DFT results

Within HSE06, N3≡Ga• + SH near the polar-face SiO₂/GaN interface (SiO₂/GaN interface 1, gallium-polar (0001) orientation of the GaN, 0.6 Å into the GaN) (remark: one site in one model; a metastable level; a lower structure may be missing; the passivant also bonds to other atoms; a nearby site is lower; a lower state of another sort isn't counted; its depth differs with its charge; this method missed its lab check) is found to have a (+2/+1) charge transition level above the VBM of GaN of 1.02 eV and a (+1/0) charge transition level above the VBM of GaN of 0.21 eV.
Within HSE06, an N vacancy near the Si₃N₄/polar-GaN interfaces (Si₃N₄/GaN interface 1, gallium-polar (0001) orientation of the GaN, 1.4 Å into the GaN) (remark: one site in one model; a metastable level; this method missed its lab check) is found to have a (+3/+2) charge transition level above the VBM of GaN of 0.53 eV and a (+2/+1) charge transition level above the VBM of GaN of 0.36 eV.
an O vacancy near the interface of Al2O3 on GaN(0001) (4.8 Å into the amorphous Al2O3 from interface 1, the Ga face, (0001), of GaN against Al2O3) was studied in TASK (remark: one site in one model; includes a wider rearrangement of the stack; the defect moves or rebonds away from this site; a lower structure may be missing; the same calculation in HSE06 missed its lab check), where its (+2/0) charge transition level above the VBM of GaN equals 2.54 eV.